BaNb2O6 [C2221], (010) surface
functional: r2SCAN
γ_surf: 1.00 J/m²

Ni3(PO4)2 [Cmce], ion: Cu, by: interstitial, directions: 1
functional: a learned potential (on structures that it relaxed and DFT didn't)
E_m (Cu_i, lowest-barrier path, MLIP): 1.68 eV